Simulation summary

amorphous In-Ga-Zn oxide (In:Ga:Zn = 1:1:2), O atom (bonded to 2 In and 2 Zn; 3.79 Å from the defect) at interstitial H (charge +1; as a hydroxyl; nearest metals In at 2.5 Å, Zn at 2.5 Å, Zn at 2.5 Å, Ga at 2.9 Å and In at 3.2 Å) by LAK on r²SCAN geometries (remark: such values missed their lab check; a learned potential made the glass) -> quadrupole coupling C_Q of ¹⁷O 2.29 MHz
amorphous In-Ga-Zn oxide (In:Ga:Zn = 1:1:4), O atom (bonded to 1 In, 1 Ga and 2 Zn; to 1 Ga and 2 Zn without the defect; 3.29 Å from the defect) at an O vacancy (charge 0; the missing O was bonded to 1 In, 1 Ga and 1 Zn; nearest metals Ga at 1.4 Å, Zn at 1.5 Å, In at 2.8 Å, Ga at 3.3 Å and Zn at 3.5 Å) by r2SCAN (remark: such values missed their lab check; a learned potential made the glass) -> quadrupole coupling C_Q of ¹⁷O -3.13 MHz, field-gradient asymmetry η 0.53
amorphous indium gallium oxide with an atomic In:Ga ratio of 1:2, O atom (bonded to 1 In and 2 Ga; 3.73 Å from the defect) at an O vacancy (charge 0; the missing O was bonded to 2 In and 2 Ga; nearest metals Ga at 1.8 Å, In at 1.8 Å, Ga at 2.2 Å, In at 2.8 Å and Ga at 3.5 Å) by LAK on r²SCAN geometries (remark: such values missed their lab check; a learned potential made the glass; includes a lasting rearrangement of the glass) -> quadrupole coupling C_Q of ¹⁷O 5.19 MHz
amorphous gallium zinc oxide with an atomic Ga:Zn ratio of 2:1, O atom (bonded to 2 Ga and 1 Zn; 2.92 Å from the defect) at interstitial H (charge -1; as H on metal; nearest metals Zn at 1.7 Å, Zn at 1.8 Å, Zn at 1.9 Å, Ga at 3.1 Å and Ga at 3.5 Å) by LAK on r²SCAN geometries (remark: such values missed their lab check; a learned potential made the glass; usually not the lowest form at this charge; includes a lasting rearrangement of the glass) -> quadrupole coupling C_Q of ¹⁷O 4.28 MHz
In-Ga-Zn oxide (amorphous, 2:1:1 metal atomic ratio), O atom (of a hydroxyl; neighbours Zn at 1.97 Å (which has 4 O), Zn at 2.02 Å (4 O), In at 2.24 Å (6 O); H at 1.006 Å; 1.01 Å from the defect) at interstitial H (charge +1; as a hydroxyl; nearest metals Zn at 2.2 Å, Ga at 2.4 Å, Zn at 2.4 Å, In at 2.6 Å and In at 2.8 Å) by HSE06 on r²SCAN geometries (remark: such values missed their lab check; a learned potential made the glass) -> quadrupole coupling C_Q of ¹⁷O -3.66 MHz, field-gradient asymmetry η 0.58
amorphous indium zinc oxide with an atomic In:Zn ratio of 2:1, O atom (bonded to 4 In at 2.09 to 2.31 Å), undefected host, quenched structure no. 1 by r²SCAN with semicore states (remark: such values missed their lab check; a learned potential made the glass; the sign means little, as η is near 1) -> quadrupole coupling C_Q of ¹⁷O 2.86 MHz
amorphous In-Ga-Zn oxide (In:Ga:Zn = 10:1:1), O atom (neighbours Zn at 1.99 Å (which has 4 O), In at 2.17 Å (5 O), In at 2.28 Å (6 O), In at 2.38 Å (6 O); 2.6 Å from the defect) at an O vacancy (charge +2; the missing O was bonded to 3 In; nearest metals In at 2.4 Å, In at 2.6 Å, In at 2.9 Å, In at 2.9 Å and Zn at 3.2 Å) by HSE06 on r²SCAN geometries (remark: such values missed their lab check; a learned potential made the glass) -> quadrupole coupling C_Q of ¹⁷O 2.62 MHz, field-gradient asymmetry η 0.63
low-density non-crystalline InGaZnO4 (mass density 5.53 g/cm³), O atom (bonded to 2 In, 1 Ga and 1 Zn; 2.50 Å from the defect) at an O vacancy holding two H (charge +2; as one H on metal and a hydroxyl; the missing O was bonded to 4 In; nearest metals In at 2.3 Å, In at 2.3 Å, In at 2.3 Å, In at 2.6 Å and Ga at 3.6 Å) by r2SCAN (remark: such values missed their lab check; a learned potential made the glass) -> quadrupole coupling C_Q of ¹⁷O 3.10 MHz, field-gradient asymmetry η 0.10
In-Ga-Zn oxide (amorphous, 1:3:2 metal atomic ratio), O atom (bonded to 1 In and 2 Ga; 2.55 Å from the defect) at an O vacancy holding one H (charge -1; as H on metal; the missing O was bonded to 1 In, 1 Ga and 1 Zn; nearest metals Zn at 1.5 Å, Ga at 1.6 Å, In at 2.4 Å, Ga at 3.1 Å and Zn at 3.3 Å) by r2SCAN (remark: such values missed their lab check; a learned potential made the glass; the structure isn't a minimum in HSE06; metals trap two of the electrons, and in HSE06 such forms are almost never as stable as charge +1) -> quadrupole coupling C_Q of ¹⁷O 5.37 MHz, field-gradient asymmetry η 0.68
amorphous In-Ga-Zn oxide (In:Ga:Zn = 4:2:3), O atom (bonded to 1 In, 1 Ga and 1 Zn; 2.60 Å from the defect) at interstitial H (charge -1; as H on metal; nearest metals In at 1.9 Å, Ga at 2.0 Å, Ga at 2.1 Å, Ga at 2.8 Å and Zn at 3.4 Å) by HSE06 on r²SCAN geometries (remark: such values missed their lab check; a learned potential made the glass; usually not the lowest form at this charge) -> quadrupole coupling C_Q of ¹⁷O 5.66 MHz
amorphous In-Ga-Zn oxide (In:Ga:Zn = 5:1:3), O atom (bonded to 1 In and 3 Zn; 3.40 Å from the defect) at interstitial H (charge -1; as H on metal; nearest metals In at 1.8 Å, In at 2.1 Å, Zn at 2.3 Å, In at 3.2 Å and In at 3.3 Å) by LAK on r²SCAN geometries (remark: such values missed their lab check; a learned potential made the glass; usually not the lowest form at this charge; includes a lasting rearrangement of the glass) -> quadrupole coupling C_Q of ¹⁷O -2.22 MHz
amorphous indium gallium oxide with an atomic In:Ga ratio of 1:5, O atom (bonded to 1 In and 2 Ga at 1.84 to 2.07 Å) (the higher in coupling of 2 such), undefected host, quenched structure no. 1 by r²SCAN with semicore states (remark: such values missed their lab check; a learned potential made the glass) -> quadrupole coupling C_Q of ¹⁷O 5.43 MHz
amorphous indium gallium oxide with an atomic In:Ga ratio of 2:1, O atom (bonded to 2 In and 1 Ga at 2.04 to 2.16 Å), undefected host, quenched structure no. 1 by LAK on r²SCAN geometries (remark: such values missed their lab check; a learned potential made the glass) -> quadrupole coupling C_Q of ¹⁷O 3.58 MHz
Ga2O3 (amorphous), O atom (bonded to 3 Ga; 3.47 Å from the defect) at interstitial H (charge -1; as a hydroxyl; nearest metals Ga at 2.6 Å, Ga at 2.6 Å, Ga at 2.8 Å, Ga at 2.8 Å and Ga at 2.9 Å) by LAK on r²SCAN geometries (remark: such values missed their lab check; a learned potential made the glass; metals trap two of the electrons, and in HSE06 such forms are almost never as stable as charge +1) -> quadrupole coupling C_Q of ¹⁷O 5.45 MHz
amorphous indium zinc oxide with an atomic In:Zn ratio of 5:1, O atom (bonded to 3 In and 1 Zn; 2.65 Å from the defect) at interstitial H (charge -1; as H on metal; nearest metals In at 1.9 Å, In at 1.9 Å, Zn at 2.8 Å, Zn at 2.9 Å and In at 3.1 Å) by HSE06 on r²SCAN geometries (remark: such values missed their lab check; a learned potential made the glass; usually not the lowest form at this charge; includes a lasting rearrangement of the glass) -> quadrupole coupling C_Q of ¹⁷O -2.10 MHz
In-Ga-Zn oxide (amorphous, 4:1:1 metal atomic ratio), O atom (bonded to 4 In at 2.06 to 2.27 Å), undefected host, quenched structure no. 2 by r2SCAN (remark: such values missed their lab check; a learned potential made the glass) -> quadrupole coupling C_Q of ¹⁷O -1.90 MHz, field-gradient asymmetry η 0.36